formula & space group & system & functional & ionization energy [eV] \\
\hline
InAl$_{2}$B$_{2}$As$_{5}$ (010) & Cm, #8 & 5.6 Å film & DFT (PBEsol) & 5.13 \\
AgInSe$_{2}$ (silver indium selenide) & P3m1, #156 & (11$\bar{2}$0) slab, 4.3 Å film & DFT (LDA) & 5.86 \\
AgInS$_{2}$ (silver indium sulfide) & Pna2$_{1}$, #33 & (100) slab, 7.0 Å film & DFT (PBEsol) & 5.87 \\
Pb$_{3}$CdSeTe$_{3}$ (010) & Cm, #8 & 11.0 Å film & DFT (r2SCAN) & 4.74 \\
perovskite cadmium metastannate (001) & - & 11.0 Å film & hybrid DFT (HSE06) & 7.57 \\
SrSiO3 & Pna21 & (010) surface, 11.3 Å film & r2SCAN+D3(BJ)-ATM & 5.67 \\
Cu$_{2}$ZrS$_{3}$ (001) & C2/m, #12 & 6.4 Å film & hybrid DFT (HSE06) & 5.14 \\
PbGe$_{2}$F$_{6}$ (010) & C2/m, #12 & 13.9 Å film & DFT (PBEsol) & 5.91 \\